DFT results

Ti2NI (space group P-6m2); PBEsol; formation energy from the elements -0.68 eV per atom
Au4SnSb (space group R3, rhombohedral); PBE; formation energy from the elements -0.02 eV per atom
ZrNbSi2 (space group Pmc21, orthorhombic); PET-OMat-S (machine-learned potential); formation energy from the elements -0.75 eV per atom
Ga2AsCl (space group Pmn21); WC (remark: doubtful: it includes the strain energy of another functional's geometry); formation energy from the elements -0.30 eV per atom